Simulation summary

formula; space group; functional; remark; net spin moment [μB/atom]
Mo16Ga7B16; Pmm2, orthorhombic; revTPSS; -; 0.00
HfN; P63/mmc, hexagonal; DFT-r2SCAN; -; 0.00
CuIr15O36; P2/m; DFT-r2SCAN; -; 0.08
Co9Ti3Si16B2O50; P-1, triclinic; r²SCAN+U+rVV10; the magnetic order is undecided; 0.34
FeOF; P2/m, monoclinic; r²SCAN+U; -; 0.00
Gd3O(CO3)3(OH); R3; DFT-HSE06; the magnetic order is undecided; 0.39
Zr5Sn4; P63/mcm, hexagonal; DFT (LDA); -; 0.00
NdRuSiF; P4/nmm, tetragonal; DFT-r2SCAN; 4f moments left out; 0.00